DFT results

formula  symmetry  case  theory  remark  result
SiC  P63mc  Si on the C sublattice at the Si-terminated core of the 90° basal-plane Shockley partial, 4H polytype, Burgers vector 1/3⟨1-100⟩, line along ⟨11-20⟩, glide plane (0001), core structure: glide set, with the double-period reconstruction, one defect per 12.3 Å of line  r²SCAN  this method missed its lab check in Si  defect–dislocation binding energy at EF = EV + 0.48 eV, positive for attraction 2.36 eV; defect–dislocation binding energy at EF = EV + 2.4 eV, positive for attraction 2.36 eV
Si  Fd-3m  Si-site Pb impurity at the 90-degree Shockley partial dislocation, Burgers vector 1/6⟨112⟩, line along ⟨110⟩, glide plane (111), core structure: glide set, with the single-period reconstruction, one defect per 15.4 Å of line  HSE06 on r²SCAN geometries  the same calculation in r2SCAN missed its lab check  binding energy to the dislocation in charge state 0 (positive = attractive) 0.60 eV
GaAs  F-43m  substitutional Al on the Ga site at the Ga-core 90° Shockley partial, Burgers vector 1/6⟨112⟩, line along ⟨110⟩, glide plane (111), core structure: glide set, with the double-period reconstruction, one defect per 16.0 Å of line  dielectric-dependent r²SCAN hybrid on r²SCAN geometries  the same calculation in r2SCAN missed its lab check in Si  binding energy to the dislocation in charge state 0 (positive = attractive) 0.03 eV